Simulation summary

oxygen vacancy (V_O) close to the interface of indium-terminated InP(001) with Al2O3, 3.5 Å into the amorphous Al2O3 from interface 1, the upper cation-terminated (001) face of InP against Al2O3, at a site bonded to 3 Al
functional: HISS
remark: one site in one model; shallow levels aren't counted; includes a wider rearrangement of the stack; a lower structure may be missing
equilibrium defect charge state across the full band gap of InP: 2 e